## clean Ru(0001), tetrakis(tert-butoxo)hafnium adsorbed on a full inhibitor layer of acetic acid (bound by AcOH → C2H3O2* + ½ H2; 7.6 per nm²), less one molecule per cell,, 1.57 nm² periodic slab model
optB88-vdW//r2SCAN+rVV10 results
remark: not checked against measurements
molecular adsorption energy, E(surface + molecule) − E(surface) − E(molecule): -1.01 eV

## bare W(110), tetrakis(dimethylamido)hafnium adsorbed on a full inhibitor layer of 2,2,6,6-tetramethyl-3,5-heptanedione (enol) (bound by Hthd → C11H19O2* + ½ H2; 1.3 per nm²), less one molecule per cell,, 1.48 nm² cell
r2SCAN+rVV10 results
remark: not checked against measurements
molecular adsorption energy, E(surface + molecule) − E(surface) − E(molecule): -3.34 eV